{"compound": "EuAu", "space_group": "Cmcm", "method": "EV93", "net moment [μB/atom]": 3.7}
{"compound": "CsCrTe2", "space_group": "R3m", "system": "P = 2 GPa", "method": "HSE", "net moment [μB/atom]": 0.8}
{"compound": "Fe6CoPt2Ni", "space_group": "P4mm", "method": "GGA-PBEsol", "net moment [μB/atom]": 1.9}
{"compound": "Co3Ge2S2", "space_group": "R-3m", "system": "under +2.25% shear between [0001] and [1-100]", "method": "GGA-PBEsol", "net moment [μB/atom]": 0.1}
{"compound": "CaLa2IrO6", "space_group": "R-3", "method": "vdW-DF-cx", "net moment [μB/atom]": 0.1}
{"compound": "GdNi2P2", "space_group": "I4/mmm", "system": "under uniaxial strain of +1.6% in the [100] direction", "method": "r²SCAN", "net moment [μB/atom]": 1.4}
{"compound": "Co2NiAl", "space_group": "Fm-3m", "system": "under uniaxial strain of -0.8% in the [111] direction", "method": "SCAN", "net moment [μB/atom]": 0.7}
{"compound": "ZrIrCo4", "space_group": "F-43m", "method": "BLYP", "net moment [μB/atom]": 1.0}